When trigonal BaSr3Zn3F14 (P31m, no. 157) is calculated with PBEsol, the mixing energy relative to Sr4Zn3F14 and Ba4Zn3F14 in the P-62m structure is 12.17 meV atom⁻¹.
When Mg4Sc4Sn4PN11 (P1) (far pair) is calculated with SCAN+rVV10 (remark: doubtful: it includes the strain energy of another functional's geometry), the pair interaction energy E_int (negative values indicate attraction) is -0.709 eV.
When neutral Va_Ge in A15 V3Ge (Pm-3n, no. 223) (supercell of 32 atoms, under vanadium-rich conditions) is calculated with PBEsol, the formation energy is 3.44 eV.
We ran LDA on neutral v_U in tetragonal UIr2Si2 (I4/mmm, no. 139) (30-atom supercell) and found that its N(E) within ~0.4 eV of EF is 1.432 states/eV per atom, its spin polarisation of the electronic states near the Fermi level is 14.02 %, its cell spin magnetic moment is 3.117 Bohr magnetons and its largest local magnetic moment (spin contribution) is 1.650 Bohr magnetons.
When neutral v_Pb (site 1 of 2) in monoclinic ordered PbHf0.5Ti0.5O3 (Cm, no. 8) (30-atom supercell) is calculated with HSE06, the computed maximum gap around the Fermi energy is 3.869 eV and the computed HOMO-LUMO gap is 0.000 eV.
When Sc2Rh4ZnAgB (I4mm) is calculated with PBEsol, the ΔEf is -0.66 eV atom⁻¹.
When monoclinic LuScMnFe3C4 (C2, no. 5) is calculated with HSE06, the N(E) within ~0.4 eV of EF is 0.345 states/eV per atom and the mixing energy relative to LuScMn4C4 and LuScFe4C4 in the F222 structure is -15.41 meV atom⁻¹.
We ran r2SCAN+rVV10 on the (10-10) hexagonal V2Fe3Si surface (P63/mmc, no. 194) (thickness t = 8.0 Å) (remark: doubtful) and found that its N(E) within ~0.2 eV of EF is 0.791 states/eV per atom, its spin polarisation of the electronic states near the Fermi level is -19.12 % and its largest local magnetic moment (spin contribution) is 3.190 Bohr magnetons.
When Fe substituting for Pt in EuPt2 (Fd-3m) (1 in 16) is calculated with PBEsol (remark: doubtful), the N(E) within ~0.4 eV of EF is 2.768 states/eV per atom.
When Hf3IrAu2Al3 (P-62m) is calculated with PBEsol, the N(E) within ~0.2 eV of EF is 0.497 states/eV per atom, the shear modulus (VRH average) is 74.79 GPa, the Hill-averaged Young's modulus is 194.4 GPa, the elastic constant C11 is 240.5 GPa, the elastic constant C12 is 105.7 GPa and the elastic constant C13 is 132.1 GPa.
When the (010) surface of PbHfO3 (P21/m) (5.1 Å film) is calculated with TASK, the electron affinity (EA) is 0.95 eV.
When neutral As_P (site 3 of 3) in orthorhombic Ga6AlP3As4 (Imm2, no. 44) (28 atoms per supercell, pure elements as reference) is calculated with PBEsol, the formation energy is 0.17 eV.
We ran PBEsol on the (010) α-HGaO2 surface (Pnma, no. 62) (thickness t = 7.4 Å) and found that its electron affinity (EA) is 4.12 eV.
We ran r2SCAN+SOC on the (001) orthorhombic TaV2Si6 surface (C222, no. 21) (thickness t = 19.2 Å) and found that its γ_surf is 2.29 J m-2.
We ran LDA on monoclinic Mg3Zn4Cd2Se9 (Cm, no. 8) (remark: doubtful: it includes the strain energy of another functional's geometry) and found that its mixing energy relative to MgCd2Se3 and MgZn2Se3 in the P3m1 structure is -0.840 meV atom⁻¹.
We ran HSE12s on Sb_Pd (site 2 of 2) in D022 Pd3In (sublattice concentration 1/24) and found that its N(E) within ~0.4 eV of EF is 0.285 states/eV per atom.
We ran PBEsol on the (010) monoclinic Hf2Mo3Si4 surface (P21/c, no. 14) (thickness t = 6.7 Å) and found that its N(E) within ~0.2 eV of EF is 0.560 states/eV per atom.
When the (001) surface of V2Ni13 (P-1) (12.3 Å film) is calculated with HSE06, the computed bandgap is 0.00 eV.
When MgZrPd2 (Fm-3m) is calculated with PBEsol, the ΔEf is -0.69 eV atom⁻¹.
We ran HSE06 on neutral v_Tl (site 2 of 2) in monoclinic RbTl2InBr4 (P2/m, no. 10) (32-atom supercell) and found that its computed maximum gap around the Fermi energy is 2.350 eV and its computed HOMO-LUMO gap is 0.000 eV.
We ran r2SCAN on the (11-20) trigonal SrSbAsO6 surface (P312, no. 149) (thickness t = 10.2 Å) and found that its electron affinity (EA) is 4.45 eV.
When LaAgMoWO8 (I-4) is calculated with r2SCAN, the mixing energy relative to LaAgMo2O8 and LaAgW2O8 in the I-4 structure is -1.358 meV atom⁻¹.
We ran r2SCAN+D3(BJ) on Nb substituting for Ge in A15 Mo3Ge (Pm-3n) (25% Nb) and found that its N(E) within ~0.4 eV of EF is 0.536 states/eV per atom.
We ran SevenNet-0 (machine-learned potential) on monoclinic Sc3In2Se6 (C2/m, no. 12) and found that its ΔEf is -1.29 eV atom⁻¹.